Calculated properties

a 2-atom Pt cluster on bare GaN(10-10), lowest flat-lying form; r²SCAN+rVV10; shortest Pt-Pt bond length in the cluster 2.51 angstrom; nearest-neighbour distance to surface N 2.08 angstrom; net Bader charge of the cluster -0.21 e; Hirshfeld net spin population N↑ − N↓ of the cluster 1.6 Bohr magnetons; E_adh (vs. isolated cluster at its as-adsorbed geometry, positive if bound) 5.50 eV
Pt4 cluster on Ru(0001), lowest in energy among the flat-lying isomers; r²SCAN+rVV10; shortest Pt-Pt bond length in the cluster 2.58 angstrom; nearest-neighbour distance to surface Ru 2.51 angstrom; net Bader charge of the cluster -1.24 e; Hirshfeld net spin population N↑ − N↓ of the cluster 0.0 Bohr magnetons; E_adh (vs. isolated cluster at its as-adsorbed geometry, positive if bound) 14.46 eV
cluster of 3 Pt atoms on the bare TiN(100) surface, lowest in energy among the flat-lying isomers; r²SCAN+rVV10; shortest Pt-Pt bond length in the cluster 2.56 angstrom; nearest-neighbour distance to surface Ti 2.59 angstrom; net Bader charge of the cluster -1.74 e; Hirshfeld net spin population N↑ − N↓ of the cluster 0.0 Bohr magnetons; E_adh (vs. isolated cluster at its as-adsorbed geometry, positive if bound) 8.99 eV
Pt2 cluster on Al(111), lowest-energy 3D or upright configuration; r²SCAN+rVV10; shortest Pt-Pt bond length in the cluster 2.37 angstrom; nearest-neighbour distance to surface Al 2.35 angstrom; Hirshfeld net spin population N↑ − N↓ of the cluster 0.0 Bohr magnetons; E_adh (vs. isolated cluster at its as-adsorbed geometry, positive if bound) 5.46 eV
cluster of 6 Pt atoms on the bare AlN(10-10) surface, lowest-energy 3D or upright configuration; r²SCAN+rVV10; shortest Pt-Pt bond length in the cluster 2.50 angstrom; nearest-neighbour distance to surface N 2.09 angstrom; net Bader charge of the cluster -1.42 e; Hirshfeld net spin population N↑ − N↓ of the cluster 0.0 Bohr magnetons; E_adh (vs. isolated cluster at its as-adsorbed geometry, positive if bound) 12.28 eV
Pt2 cluster on Mo(110), lowest in energy among the flat-lying isomers; r²SCAN+rVV10; shortest Pt-Pt bond length in the cluster 2.82 angstrom; nearest-neighbour distance to surface Mo 2.50 angstrom; net Bader charge of the cluster -1.53 e; Hirshfeld net spin population N↑ − N↓ of the cluster 0.0 Bohr magnetons; E_adh (vs. isolated cluster at its as-adsorbed geometry, positive if bound) 11.13 eV
cluster of 3 Pt atoms on the bare TaC(100) surface, lowest in energy among the flat-lying isomers; r²SCAN+rVV10; shortest Pt-Pt bond length in the cluster 2.64 angstrom; nearest-neighbour distance to surface C 1.98 angstrom; net Bader charge of the cluster -1.42 e; Hirshfeld net spin population N↑ − N↓ of the cluster 0.0 Bohr magnetons; E_adh (vs. isolated cluster at its as-adsorbed geometry, positive if bound) 11.26 eV
platinum cluster (n = 3) on a bare monoclinic-phase HfO2(-111) substrate, lowest-energy 3D or upright configuration; r²SCAN+rVV10; shortest Pt-Pt bond length in the cluster 2.42 angstrom; nearest-neighbour distance to surface O 2.10 angstrom; net Bader charge of the cluster -0.20 e; Hirshfeld net spin population N↑ − N↓ of the cluster 0.0 Bohr magnetons; E_adh (vs. isolated cluster at its as-adsorbed geometry, positive if bound) 5.28 eV
Pt_2 cluster on bare TaN(100) with a distorted cubic structure of the substrate, lowest in energy among the flat-lying isomers; PBEsol (remark: a soft, vacancy-free slab, unlike the real crystal); shortest Pt-Pt bond length in the cluster 2.58 angstrom; nearest-neighbour distance to surface Ta 2.62 angstrom; net Bader charge of the cluster -1.20 e; Hirshfeld net spin population N↑ − N↓ of the cluster 0.0 Bohr magnetons; E_adh (vs. isolated cluster at its as-adsorbed geometry, positive if bound) 7.31 eV
α-Al2O3(0001)-supported Pt_2 cluster (bare support), lowest-energy 3D or upright configuration; r²SCAN+rVV10; shortest Pt-Pt bond length in the cluster 2.31 angstrom; nearest-neighbour distance to surface O 2.15 angstrom; net Bader charge of the cluster -0.21 e; Hirshfeld net spin population N↑ − N↓ of the cluster 1.9 Bohr magnetons; E_adh (vs. isolated cluster at its as-adsorbed geometry, positive if bound) 2.43 eV
a 3-atom Pt cluster on bare β-Si3N4(0001), lowest heaped or upright form; r²SCAN+rVV10 (remark: the surface is metastable, as it has a lower form); shortest Pt-Pt bond length in the cluster 2.38 angstrom; nearest-neighbour distance to surface N 1.94 angstrom; net Bader charge of the cluster -0.33 e; Hirshfeld net spin population N↑ − N↓ of the cluster 1.7 Bohr magnetons; E_adh (vs. isolated cluster at its as-adsorbed geometry, positive if bound) 6.82 eV
Pt6 cluster on Ta(110), lowest in energy among the flat-lying isomers; r²SCAN+rVV10; shortest Pt-Pt bond length in the cluster 2.78 angstrom; nearest-neighbour distance to surface Ta 2.54 angstrom; net Bader charge of the cluster -5.40 e; Hirshfeld net spin population N↑ − N↓ of the cluster 0.0 Bohr magnetons; E_adh (vs. isolated cluster at its as-adsorbed geometry, positive if bound) 35.49 eV